First-principles data

| Compound | Space group | System | Theory | Work function [eV] |
|---|---|---|---|---|
| Sc5IrZn4 | P4/mmm | (110) surface, 9.3 Å film | HSE06 | 3.84 |